* copper silver sulfide [P63/mmc]: SCAN formation energy -0.10 eV/atom
* pyrite-type SnO2 [Pa-3], +1% uniaxial strain along [111]: DFT (PBEsol) calculated band gap 0.78 eV [measured: unstrained SnO2 (rutile, P42/mnm): band gap 3.7 eV]